First-principles data

formula  system  functional  remark  energy of the conduction valley at 0.33 of the way from Γ to Z relative to the band edge (undoped host) [eV]  change on doping in the energy of the conduction valley at 0.33 of the way from Γ to Z relative to the band edge [eV]
Si3Ge:C (P-4m2, [C] = 2.5×10²⁰ cm⁻³, 2.08% of Ge sites)  ordered alloy, periodic array of neutral dopants, at the undoped r2SCAN lattice, no spin-orbit coupling  LAK on r2SCAN geometries  not checked against measurements  0.156  -0.016
Si3Ge (P-4m2) with Ga on 12.5% of the Ge sites (1.5×10²¹ cm⁻³)  ordered alloy, periodic array of neutral dopants, at the undoped r2SCAN lattice, no spin-orbit coupling  HSE06 on r2SCAN geometries  not checked against measurements  0.180  -0.026
Si3Ge:Sn (P-4m2, 4.17% of Si sites, [Sn] = 1.5×10²¹ cm⁻³)  ordered alloy, periodic array of neutral dopants, site beside 2 Si and 2 Ge, at the undoped r2SCAN lattice, site symmetry mm2, no spin-orbit coupling  TASK on r2SCAN geometries  not checked against measurements; another form is close in energy, and other methods may prefer it  0.254  0.001
Si3Ge:Sn (P-4m2, [Sn] = 1.9×10²⁰ cm⁻³, 1.56% of Ge sites)  ordered alloy, periodic array of neutral dopants, at the undoped r2SCAN lattice, no spin-orbit coupling  r2SCAN meta-GGA  not checked against measurements  0.189  0.002
Si3Ge:B (P-4m2, [B] = 7.5×10²⁰ cm⁻³, 2.08% of Si sites)  ordered alloy, periodic array of neutral dopants, site beside 4 Si, at the undoped r2SCAN lattice, site symmetry -42m, no spin-orbit coupling  r2SCAN meta-GGA  not checked against measurements; another form is close in energy, and other methods may prefer it  0.189  0.035
P-4m2 Si3Ge with 1.56% of the Ge atoms replaced by P (1.9×10²⁰ cm⁻³)  ordered alloy, periodic array of neutral dopants, at the undoped r2SCAN lattice, no spin-orbit coupling  TASK on r2SCAN geometries  not checked against measurements  0.254  0.015
Si3Ge:In (P-4m2, [In] = 2.5×10²⁰ cm⁻³, 2.08% of Ge sites)  ordered alloy, periodic array of neutral dopants, at the undoped r2SCAN lattice, no spin-orbit coupling  LAK on r2SCAN geometries  not checked against measurements  0.156  -0.009
Si3Ge:Ga (P-4m2, [Ga] = 7.5×10²⁰ cm⁻³, 2.08% of Si sites)  ordered alloy, periodic array of neutral dopants, site beside 2 Si and 2 Ge, at the undoped r2SCAN lattice, site symmetry mm2, no spin-orbit coupling  TASK on r2SCAN geometries  not checked against measurements; another form is close in energy, and other methods may prefer it  0.254  -0.001
P-4m2 Si3Ge with 2.08% of the Si atoms replaced by P (7.5×10²⁰ cm⁻³)  ordered alloy, periodic array of neutral dopants, site beside 4 Si, at the undoped r2SCAN lattice, site symmetry -42m, no spin-orbit coupling  HSE06 on r2SCAN geometries  not checked against measurements; another form is close in energy, and other methods may prefer it  0.179  -0.030
Si3Ge (P-4m2) containing 1.5×10²¹ cm⁻³ of substitutional P_Si (4.17% of the Si sublattice)  ordered alloy, periodic array of neutral dopants, site beside 4 Si, at the undoped r2SCAN lattice, site symmetry -42m, no spin-orbit coupling  r2SCAN meta-GGA  not checked against measurements; another form is close in energy, and other methods may prefer it  0.189  -0.056
Si3Ge:Sb (P-4m2, [Sb] = 3.8×10²⁰ cm⁻³, 3.12% of Ge sites)  ordered alloy, periodic array of neutral dopants, at the undoped r2SCAN lattice, no spin-orbit coupling  HSE06 on r2SCAN geometries  not checked against measurements  0.180  0.040
Si3Ge:Te (P-4m2, [Te] = 7.5×10²⁰ cm⁻³, 6.25% of Ge sites)  ordered alloy, periodic array of neutral dopants, at the undoped r2SCAN lattice, no spin-orbit coupling  r2SCAN meta-GGA  not checked against measurements  0.189  0.128